Crystal & Space group & System & Theory & Remark & Result \\
\hline
Co adatom on free-standing h-BN monolayer containing a four-atom nanopore (one N and its three nearest neighbours) with one H attached to each of its 6 rim atoms & - & - & RPBE on r²SCAN+rVV10 geometries & the same calculation in r2SCAN+rVV10 missed its lab check & E$_{ads}$ at the most favorable site, referenced to the isolated atom, positive for binding 0.07 eV; transition-state energy for penetration relative to the free atom 0.65 eV; energy relative to an adatom on the pristine sheet at its deepest site -0.07 eV; energy relative to an adatom on the pristine sheet at the transition state for passing through 0.66 eV \\
gaseous PhCHO & - & name: benzaldehyde & binary-encounter-Bethe (BEB) theory on Hartree-Fock orbitals with an ωB97M-V threshold & not checked against measurements & Maxwellian-averaged ionization rate coefficient at an electron temperature of 2 eV 3.7e-16 m³/s; Maxwellian-averaged ionization rate coefficient at an electron temperature of 3 eV 2.8e-15 m³/s; Maxwellian-averaged ionization rate coefficient at an electron temperature of 5 eV 1.8e-14 m³/s; Maxwellian-averaged ionization rate coefficient at an electron temperature of 10 eV 9.6e-14 m³/s \\
cubic Mo & Im$\bar{3}$m, No. 229 & [010] step on the (100) surface, unreconstructed, monatomic step, from vicinal (701), terrace width 10.9 Å & RPBE on rescaled PBEsol geometries & rough, as it depends on the slab's thickness; such dipoles came out smaller than the few measured ones & step dipole moment per repeat unit (positive when it reduces the work function) 0.002 D \\
amorphous SiO$_2$ with one OH group per six Si atoms (Si$_{36}$O$_{75}$H$_6$ model) & - & one Ar atom, site of lowest insertion energy in one supercell, nearest atom of the unperturbed glass 3.01 Å from its center, tightest contact Ar–O 3.11 Å & r²SCAN on r²SCAN+rVV10 geometries & not checked against measurements; the glass is a bond-switching model & gas insertion energy E$_{ins}$ (w.r.t. the free gas, negative for binding) -0.03 eV \\
free-standing 2H-MoSe$_2$ monolayer with F at the Se site & - & - & dielectric-dependent range-separated hybrid r²SCAN & - & upper limit of the stable charge-state range 1 e; most negative stable charge state -1 e \\
single gas-phase pair of neutral Co and Au atoms & - & lowest state found, head-on (180° c.m. scattering), c.m. energies & scalar-relativistic r²SCAN & not checked against measurements & classical turning point at 300 eV 0.872 Å; classical turning point at 1000 eV 0.654 Å; classical turning point at 3000 eV 0.4783 Å \\
reaction HCl* + O* → OH* + Cl* on Ni/Si-terminated NiSi(111) & - & - & rev-vdW-DF2 & this method missed its lab check; the top lies below the separated reactants or products & E$_{TS}$ − E$_{IS}$, with the reactants adsorbed separately as the initial state -0.01 eV \\
a free-standing (001) film of 5 cation layers cut from rutile (P42/mnm) TiO2 & - & bare & r²SCAN+rVV10 & the same calculation in HSE06 missed its lab check; the k-mesh can miss a band edge & ionisation energy from the bulk band edge (mean of both faces) 5.66 eV \\
W(110) (clean surface) & - & ordered monolayer of the alkyne C8H6 (R-C≡CH → RCC* + ½ H2, R = phenyl), molecular coverage 4.04 nm⁻², 2 per periodic cell & rev-vdW-DF2 & not checked against measurements & reaction energy per molecule relative to the uncoated surface and gas-phase molecules (negative = favorable) -4.04 eV; ΔE$_{rxn}$ per unit area (vs uncoated surface + gas, negative if exothermic) -16.3 eV/nm²; work function Φ of the uncoated substrate 5.07 eV \\
HfHNCl* → HfHN* + Cl* on Hf/N-terminated HfN(100) & - & - & rev-vdW-DF2 & this method puts whole depositions too far uphill; the program warned about an electronic state & ΔE of reaction with adsorbates at infinite separation 0.64 eV \\
W on Ga's site with added H near the interface of amorphous SiO2 on amorphous InGaZnO4 (model 2) & - & 6.8 Å into the amorphous InGaZnO4 from interface 1 & r²SCAN & one site in one model; includes a wider rearrangement of the stack; binding against interstitial H probably comes from the glass's unlike sites, not an attraction; an unsure charge correction; not checked against measurements & E$_{bind}$ (> 0 if bound) relative to interstitial H 5.0 Å into amorphous InGaZnO$_4$, E$_F$ at mid-gap (a-InGaZnO$_4$) 0.74 eV \\
O$_2$ on unpassivated RuAl(110) & - & molecularly adsorbed at 1.00 per nm² & rev-vdW-DF2 & at best metastable, as a reacted form is lower in r2SCAN+rVV10 & shortest O_ads–Ru_surf bond distance 1.95 Å \\
gas-phase ion-pair formation e⁻ + GeMe3(OCH2CF3) → GeMe3⁺ + OCH2CF3⁻ + e⁻ & - & - & B2GP-PLYP-D3(BJ)//ωB97X-D3(BJ) & not checked against measurements & E$_{th}$ (thermochemical, 0 K) 8.01 eV \\
amorphous SiO$_2$ bearing 2.1 O-bound trimethylsilyl (TMS) groups and 2.1 OH per square nanometer & - & band of the rock of CH3 bonded to Si (mixed with the antisymmetric Si-C stretch of CH3 bonded to Si; motion of the slab's own bonds; the 3rd highest in wavenumber of 3 such; 10 modes per cell), cell area 1.5 nm² & PBEsol & such values missed their lab check in r2SCAN+rVV10; one small patch, and a learned potential made the glass; less sure, as it couples to atoms that were held & harmonic freq. (intensity-weighted avg.) 673 1/cm \\
polar orthorhombic (Pca21) HfO2 with Ba on 3.12% of the cation sites and compensating vacancies on 1.56% of the O sites & - & (111) film at -2% biaxial strain, one quasi-random Hf31BaO63 cell & LDA & not checked against measurements & average clamped static dielectric constant 20.6; static relative permittivity ε$_r$ along the film normal at constant strain 21.9; average ion-clamped dielectric constant ε$_∞$ 5.17; κ along the long axis a (static, fixed strain) 18.4; ε$_{22}$^S (static) 21.4; static dielectric constant along the polar c axis at fixed strain 21.9 \\
the reaction Ru(dmbd)(CO)3* → Ru(CO)3* + dmbd* on Ru(0001) precovered with 5.0 O per nm² & - & 1.59 nm² cell, dmbd: 2,3-dimethylbutadiene & harmonic transition-state theory on r²SCAN+rVV10//rev-vdW-DF2 & the same calculation in rev-vdW-DF2 missed its lab check on clean surfaces' barriers; the layer rearranges into a higher form than its reference, and a lower one may exist; a lower path may have been missed; only an estimate, as no saddle converged; may be too fast, as any rise to the separated fragments isn't counted; further bonds break past the saddle & log10(k$_f$/s⁻¹) at 200 °C -9.7; log10(k$_f$/s⁻¹) at 300 °C -5.8; log10(k$_f$/s⁻¹) at 400 °C -3.1; log10 of the unblocked reaction probability per gas-surface encounter at 300 °C (no blocking by the layer) 0.0 \\
SiIN(CH$_3$)$_2$* dissociation to N(CH$_3$)$_2$* and SiI* on the Si termination of ZrSi$_2$(021) (c < a < b setting) & - & - & r²SCAN+rVV10//rev-vdW-DF2 & the same calculation in rev-vdW-DF2 missed its lab check & activation energy (E$_a$) relative to the adsorbed reactant state 0.50 eV \\
a 2-atom W cluster on bare wurtzite ZnO(10-10) & - & - & r²SCAN+rVV10 & this method missed its lab check; reactions weren't searched for, so a lower one may exist & ΔE (surface-bond-breaking vs lowest-energy intact configuration) -2.25 eV \\
an intermediate of the gas-phase reaction Hf(N(CH3)2)4 + cyclo[NHSiH2NHSiH2] → Hf(NHSiH2NHSiH2N(CH3)2)(N(CH3)2)3 & - & singlet, with both the old and the new bonds; second reactant: a molecular model of a silazane ring of two Si; surface modeled: silicon nitride & ωB97X-D3(BJ) & - & separation of the silicon and nitrogen atoms between which the reaction forms a bond 1.96 Å; Mayer bond order (MBO) of the Si–N bond created during the reaction 0.70 \\
gas-phase reaction Rh(EtCp)(chd) → Rh(cyclo[CH2CHCHCHCHCH]) + EtCpH & - & EtCpH: 1-ethylcyclopentadiene, chd: 1,3-cyclohexadiene & ωB97M-V//PBE0-D3(BJ) & this method missed its lab check on main-group barriers; the saddle lies below the separated products & single-step activation enthalpy at 298 K 310.5 kJ mol⁻¹ \\
an isolated pair of neutral K and Pt atoms & - & lowest electronic state found, spin-unrestricted & scalar-relativistic r²SCAN & - & total spin squared ⟨S²⟩ at an interatomic distance of 0.7 Å 0.75; total spin squared ⟨S²⟩ at an interatomic distance of 0.8 Å 0.75; total spin squared ⟨S²⟩ at an interatomic distance of 0.9 Å 0.75; total spin squared ⟨S²⟩ at an interatomic distance of 1 Å 0.75; total spin squared ⟨S²⟩ at an interatomic distance of 1.1 Å 0.75; total spin squared ⟨S²⟩ at an interatomic distance of 1.2 Å 0.76 \\
[In(NCS)(H$_2$O)$_5$]²⁺ complex in water & - & octahedral, singlet, ligand bound by 1 N; ligand, in any protonation state: thiocyanate & B3LYP-D4/C-PCM with 12 explicit outer waters & - & In–N(ligand) distance (mean) 2.140 Å; average In–OH₂ bond length 2.215 Å; hydrogen-bond number N$_{HB}$ (donor: solute, acceptor: outer waters) 10; count of accepted hydrogen bonds from outer-sphere water 2 \\
N_O in a-In$_2$O$_3$ & - & mean value over the sites & HISS & a learned potential made the glass; not checked against measurements, and a related check on crystals missed; a single hole may be bound too weakly & (+/0) defect level below the bottom of the conduction band 0.75 eV; (0/−) defect level below the bottom of the conduction band 0.64 eV; (+/0) defect level above the top of the valence band 2.19 eV; (0/−) defect level above the top of the valence band 2.31 eV \\
wurtzite GaN & - & Ga-site Sn neighboring the H interstitial (Sn$_{Ga}$–H$_{i}$), charge 0, atom: N with 4 Ga at 1.92 to 1.97 Å, 2.3 Å from the defect & r²SCAN ΔSCF & such values missed their lab check & change in nitrogen 1s binding energy from its perfect-crystal value -0.28 eV; initial-state component of the nitrogen 1s XPS chemical shift, referenced to the defect-free host -0.24 eV; screening contribution to the N 1s binding-energy shift with respect to the pristine crystal -0.04 eV \\